With RPBE//rev-vdW-DF2, we obtain for the reaction Ru(tmm)(CO)3* → Ru(CH2C(CH)CH2)(CO)3* + H* on Ru(0001) precovered with 1.9 tmm per nm² (1.59 nm² cell, tmm: trimethylenemethane) a forward activation barrier from the adsorbed reactant of 0.45 eV, a TS energy vs. gas-phase reactant of 0.29 eV and a change in transition-state energy from the clean surface, with both energies relative to the gas of 0.77 eV.
Calculations on the reaction MoO(CH3)Cl2* → MoOCl2* + CH3* on Mo(110) with rev-vdW-DF2 (remark: this method missed its lab check; a bond is so stretched that an adsorbate may be little more than its pieces; the barrier may be far too high, as the path may not begin at the reactant's lowest pose; further bonds break past the saddle) yield a forward activation barrier from the adsorbed reactant of 0.35 eV.
With rev-vdW-DF2, we obtain for the reaction SiBrI2* → SiBrI* + I* on Si-terminated C54-TiSi2(111) (remark: this method missed its lab check) a forward activation barrier from the adsorbed reactant of 0.08 eV.
With r2SCAN+rVV10//rev-vdW-DF2, we obtain for the dissociation step *CCHCHCHCCHC → *CCHCHCHC + *CHC on the (111) facet of Ir (remark: the same calculation in rev-vdW-DF2 missed its lab check) a forward activation barrier from the adsorbed reactant of 1.73 eV.
Calculations on the reaction Rh(C2H5)(CO)2* → Rh(CO)2* + C2H5* on Rh(111) with r2SCAN+rVV10//rev-vdW-DF2 (remark: the same calculation in rev-vdW-DF2 missed its lab check; the slab's lower magnetic state isn't used) yield a forward activation barrier from the adsorbed reactant of 0.44 eV.